DFT results

rhombohedral Na3Sc3RuO8 (R-3m) by r2SCAN -> conduction-band effective mass parallel to the ab plane 11 m_e
tetragonal V2MoSn (P4/mmm) by r2SCAN -> bare plasma frequency ω_pl 3.57 eV, √⟨v_F²⟩ 3.67 ×10⁵ m/s, λ × ρ_0 14.9 ×10⁻¹⁶ Ω m², lowest free-carrier plasma energy 3.56 eV, maximum Drude plasma frequency 3.60 eV, resistivity–mean free path product along the best axis 13.3 ×10⁻¹⁶ Ω m²